formula & space group & method & result \\
\hline
Nd2SbTe & P4/mmm & r2SCAN+rVV10 & volume 32.1 Å³/atom \\
NdTlS$_2$ & #227 & r2SCAN meta-GGA & volume 27.9 Å³/atom \\
Ni$_2$HfSc$_2$Ge$_3$ & #63 & r2SCAN meta-GGA & formation energy -0.80 eV/atom \\
Ca3Sc2Si3O12 & Ia-3d & r2SCAN meta-GGA & theoretical band gap 4.77 eV \\